Computed values

Within PBEsol on r2SCAN+rVV10 geometries, a free-standing (101) film of 6 cation layers cut from tetragonal (P42/nmc) HfO2 (indexed on a 3.6 × 3.6 × 5.2 Å cell, bare, doped with 2 Lu for Hf and 1 O vacancy per 45 Å² cell, dopants in the outermost cation layer) (remark: not checked against measurements; the doped film is only metastable) is found to have a solution energy (taking up bixbyite Lu2O3 and giving off monoclinic HfO2) of -0.476 eV per Lu and a doping-induced shift of the dopant-side vacuum level relative to the far-side vacuum level of 0.03 eV.